β-TeO3(01-12) grown on cubic LiCl(100) / r²SCAN+rVV10 with HSE06 band edges / band offset VBM(film) − VBM(substrate) -1.95 eV / band offset CBM(film) − CBM(substrate) -6.70 eV
1L-WSSe (Se side down)/Ti2CCl2 / r²SCAN+rVV10 with HSE06 band edges (remark: this method failed a lab check: a barrier's change between two contacts, against spectra) / n-SBH 1.44 eV / p-SBH 0.493 eV